A surface O atom (bonded to 2 H and 2 La; donating an H bond to F, donating an H bond to O; 0.2 Å above the adsorbate-free surface's top heavy atom) beside the adsorbed product of the step O-H* + WF6 → O-WF5* + HF on hydroxylated (0001) slab of hexagonal La2O3 (OH coverage: 10.0 nm⁻²) (adsorbate coverage of 0.83 per nm²) was studied in r2SCAN ΔSCF on r2SCAN+rVV10 geometries (remark: its lab check passed, but had no case like this; one of several forms of this termination; the surface is metastable, as it has a lower form; the substrate's O line converged slowly; the product may have lower forms), where its O 1s CLS in the initial-state approximation, relative to the substrate peak equals 2.13 eV.

Within PBEsol ΔSCF on HSE06 geometries, an O atom (bonded to 3 Zr at 2.00 to 2.39 Å; 1.6 Å from the defect's centre; 2.0 Å into the amorphous ZrO2 from the interface) at an O vacancy (charge +1; spin moment 1 μB; 2.8 Å into the amorphous ZrO2 from the interface) in a stack of amorphous ZrO2/amorphous SiO2 heterostructure (remark: atoms' shifts narrowly missed their lab check; one small model of the interface; includes a wider rearrangement of the stack; atoms move off their sites) is found to have an initial-state O 1s binding energy shift relative to the same atom in the defect-free structure of -0.04 eV and an O 1s chemical shift due to final-state effects, relative to the same atom in the defect-free system of -0.22 eV.

An O atom (bonded to 1 Si at 1.69 Å and 2 Al at 1.85 to 1.94 Å; 4.7 Å from the defect's centre; 0.8 Å into the amorphous Al2O3 from the interface) at an O vacancy (charge +1; spin moment 1 μB; 2.6 Å into the amorphous Al2O3 from the interface) in a stack of amorphous Al2O3 on amorphous SiO2 was studied in PBEsol ΔSCF on HSE06 geometries (remark: atoms' shifts narrowly missed their lab check; one small model of the interface), where its initial-state O 1s binding energy shift relative to the same atom in the defect-free structure equals 2.27 eV and its O 1s chemical shift due to final-state effects, relative to the same atom in the defect-free system equals -0.11 eV.

Within r2SCAN ΔSCF on r2SCAN+rVV10 geometries, an O atom (bonded to Ru; accepting an H bond from O) of intact adsorbed RuO4 on hydroxylated m-HfO2(-111) with 2.3 terminal OH, 2.3 bridging OH and 2.3 H2O per nm² (adsorbate coverage of 0.76 per nm²) (remark: not checked against measurements; a bond of the surface opens) is found to have a ΔBE_initial(O 1s) vs. O bonded to Ru in RuO4(g) of -1.52 eV.